First-principles data

PBE+D3(BJ) run on ordered CdS0.5Se0.5 (space group P3m1), (11-20) face, 6.4 Å thin film finished: electron affinity (EA) = 4.09 eV
PBE+D3(BJ) run on CuGaI2Br2 (space group C2/m) finished: density = 5.474 g/cm³, average distance from each atom to its closest neighbor = 2.694 angstrom, lattice constant a = 12.92 angstrom, length of lattice vector b = 3.886 angstrom, lattice constant c = 6.714 angstrom, interaxial angle β in the conventional cell = 100.3 °
PET-OMat-S (machine-learned potential) run on In3NP2 (space group P3m1) finished: V/N = 22.8 Å³ per atom
GGA-PBEsol run on Au3TaS2Te2 (space group Cmm2), (010) biaxial strain ε_∥ = -0.8%, ordered-cell indexing finished: calculated widest band gap in the vicinity of the Fermi level = 1.059 eV, calculated occupied-unoccupied gap = 1.059 eV
PET-OMAD-S+D3(BJ) (machine-learned potential) run on NaBiCl4 (space group C2/m) finished: bulk elastic modulus = 17 GPa
r²SCAN run on SrPd2AsP (space group I4mm), neutral P vacancy, 25-atom cell finished: density of electronic states g(E) within roughly 0.4 eV on either side of the Fermi level = 0.415 states/eV per atom
HSE06 run on Ni4ZnCdO8 (space group I-4) finished: net spin moment = 0.29 μB per atom
GGA-PBE run on BaCd2CTe (space group P3m1), (11-20) surface, 6.6 Å film finished: γ_surf = 0.34 J/m²